Computed values

We ran SevenNet-0 (machine-learned potential) on monoclinic Cd1 O3 Si1 (space group Cm) and found that its formation energy is -1.9 eV per atom. Experiment gives Cd1 O3 Si1 (phase not stated) a formation enthalpy of -271.06 kcal/mol (298 K). When trigonal Mo1 Re1 S2 Se2 (space group P3m1) is calculated with PBE+D3(BJ), the formation energy is -0.6 eV per atom.